First-principles data

We ran HSE06 ΔSCF on r²SCAN+rVV10 geometries on a C atom (in a molecule with no bond to the surface; bonded to 3 H and C; one of 2 alike) of intact adsorbed acetone on silanol-terminated SiO$_2$ (α-cristobalite, (101) face) with 4.9 single ≡Si–OH sites per nm² (coverage 0.61 per nm²) (remark: its lab check passed, but had no case like this) and found that its carbon 1s ionisation energy referred to the adsorbate-free surface's vacuum level after calibration against a single measured line is 291.21 eV.